Calculated properties

With optB86b-vdW on r²SCAN geometries, we obtain for germanium diffusion via vacancies in TaN (P-62m) (at a Ta lattice site with a paired Ta vacancy, rich limits bounded by the pure elements or by spontaneously forming vacancies, no competing compounds included) (remark: the same calculation in r2SCAN missed its lab check; may not be converged with the cell's size; a structure wasn't relaxed in its final electronic state; diffusion in real samples may be far faster) a diffusion activation energy at the equilibrium vacancy concentration under Ta-rich conditions of 7.22 eV and a diffusion activation energy at the equilibrium vacancy concentration under N-rich conditions of 4.54 eV.
Calculations on the gas-phase ligand-exchange reaction Rh(CH<sub>3</sub>)<sub>2</sub>Cl + Al(CH<sub>3</sub>)<sub>3</sub> → Rh(CH<sub>3</sub>)<sub>3</sub> + Al(CH<sub>3</sub>)<sub>2</sub>Cl with CCSD(T)//ωB97X-D3(BJ) (remark: not checked against measurements) yield a reaction enthalpy ΔH<sub>r</sub> (298 K) of -96.5 kJ mol⁻¹.
With r²SCAN ΔSCF, we obtain for a Ga atom (with a share of the trapped electrons; neighbours O at 1.90, 1.91 and 1.97 Å; nearest metal In at 2.93 Å; 3.04 Å from the defect) at interstitial H (charge -1; as a hydroxyl; nearest metals Ga at 2.4 Å, In at 2.7 Å, Ga at 3.0 Å, Ga at 3.3 Å and Ga at 3.4 Å) in amorphous 1:4:1 indium-gallium-zinc oxide (remark: not checked against measurements; a learned potential made the glass; metals trap two of the electrons, and in HSE06 such forms are almost never as stable as charge +1; includes a lasting rearrangement of the glass; without the cell's charged background, about 0.2 eV higher per unit of positive charge) a Ga 2p core-level shift (CLS) from the mean Ga binding energy in the pristine film of -0.30 eV.
Calculations on a Zn atom (bonded to 4 O and 1 H; to 4 O without the defect; 1.74 Å from the defect) at interstitial H (charge -1; as H on metal; nearest metals Zn at 1.7 Å, Zn at 1.7 Å, Zn at 2.2 Å, Zn at 2.8 Å and Zn at 3.4 Å) in a-Ga-Zn-O (cation ratio Ga:Zn = 1:5) with LAK on r²SCAN geometries (remark: such values missed their lab check; a learned potential made the glass; usually not the lowest form at this charge) yield a ⁶⁷Zn quadrupolar coupling constant C_Q of 14.0 MHz.